Calculated properties

## Hf5FeSn3 (space group P63/mcm)
DFT-r2SCAN results
abs(m_spin) on Fe (SOC): 2.22 μ_B
net μ_spin (SOC): 1.19 μB per formula unit